MgHg2Zn3Te6 (P3m1), -3.6% uniaxial strain along [0001]
functional: HSE06
remark: without LO-TO splitting
top optical phonon: 281 cm-1

ordered SnCd₂Se₀.₅Te₂.₅ (P3m1, no. 156), with the lattice vectors of Sn₂Ge₄SeTe₅
functional: PET-MAD-S 1.6 (machine-learned potential)
lowest optical phonon at the zone centre (negative if imaginary): 19.62 cm⁻¹

ScTe (P4/nmm)
functional: PBEsol
resistivity from phonons at 300 K (in the basal plane): 27.57 μΩ cm
resistivity from phonons at 300 K (along c): 126.1 μΩ cm
electron-phonon coupling constant λ: 0.429
electrons' mean free path at 300 K: 4.617 nm

Al1 Nb1 Zn2 (P4/mmm, no. 123)
functional: r²SCAN
lattice constant a: 3.889 Å
lattice constant c: 3.972 Å
density: 6.926 g/cm³
mean distance to the nearest neighbour: 2.750 Å

Ni1 Pd3 Pt4 Si4 (I4̄2m, no. 121)
functional: PET-OMat-S (machine-learned potential)
shear modulus (Hill average): 43.96 GPa
Young's modulus (Hill average): 122.5 GPa
highest zone-centre vibration of the computed cell: 449.2 cm⁻¹
energy of mixing from PtNiSi and PtPdSi in the P4/nmm structure: 10.14 meV/atom
Poisson's ratio (Hill average): 0.393
longitudinal speed of sound in a polycrystal: 4.510 km/s

LaLuCu2O2Se2 (P4mm), -1.6% uniaxial strain along [100]
functional: r²SCAN
lattice constant c: 8.840 Å
density: 7.771 g/cm³
mean distance to the nearest neighbour: 2.363 Å
shortest distance from Se to its first shell of neighbours: 2.481 Å
longest distance from Se to its first shell of neighbours: 2.514 Å
mean transverse strain: 0.483 %

ordered In₀.₅Ga₀.₅Te (Pmn2₁, no. 31)
functional: PBEsol
shear modulus (Hill average): 19.96 GPa
Young's modulus (Hill average): 49.90 GPa
Poisson's ratio (Hill average): 0.250
longitudinal speed of sound in a polycrystal: 3.032 km/s
transverse speed of sound in a polycrystal: 1.751 km/s
elastic Debye temperature: 190.5 K

Hf2 S4 Se4 Ta1 V1 (C2/m, no. 12)
functional: r²SCAN+D3(BJ)
energy of formation: -1.4 eV/atom

ordered Ta₃Se₀.₅S₀.₅ (Pm3̄, no. 200)
functional: HSE06
density of states within about 0.4 eV of the Fermi level: 0.382 states/eV per atom
shear modulus (Hill average): 86.02 GPa
Young's modulus (Hill average): 224.9 GPa
highest zone-centre vibration of the computed cell: 255.7 cm⁻¹
Poisson's ratio (Hill average): 0.307
longitudinal speed of sound in a polycrystal: 4.562 km/s

Ca1 In1 Li1 Lu1 (F4̄3m, no. 216)
functional: PBEsol
energy of formation: -0.2 eV/atom

ordered Ca₃Si₀.₅Ge₀.₅O (Fm3̄m, no. 225)
functional: BEEF-vdW
energy of formation: -1.5 eV/atom

NbB2 (R-3m)
functional: PBEsol
volume: 10 Å³/atom